Simulation summary

NbHf (#129) by r2SCAN meta-GGA → hyperbolic bandwidth 0.00 eV, mean ε2 over 800–2500 nm (interband only, no Drude term) 41